Simulation summary

## PZT 50/50 (Pb2ZrTiO6) (P4mm, tetragonal)
DFT (PBE) results
length of lattice vector a: 5.673 Å
length of lattice vector c: 4.433 Å
D_calc: 7.561 g/cm^3
nearest-neighbor distance averaged over all atoms: 2.047 Å

## FeCr5Se3Te3 (P3m1, trigonal), -0.5% biaxial strain in the (0001) plane
DFT (PBEsol) results
length of lattice vector a: 3.819 Å
length of lattice vector c: 17.41 Å
D_calc: 7.065 g/cm^3
nearest-neighbor distance averaged over all atoms: 2.602 Å
minimum first-shell distance around Se: 2.487 Å
longest Se–X distance (X = first-shell neighbor): 2.625 Å

## Ag2Cr6Na3O12 (P-1, triclinic)
PBE+U results
length of lattice vector a: 6.084 Å
b: 7.029 Å
length of lattice vector c: 7.201 Å

## Gd5LiTe8 (I-4, tetragonal)
PBE+U results
length of lattice vector a: 9.350 Å
length of lattice vector c: 9.506 Å